Simulation summary

We ran r2SCAN+rVV10 on the orthorhombic TlRuI₃(203) surface [Pnma] (remark: may be polar) and found that its specific surface energy is 0.34 J/m2.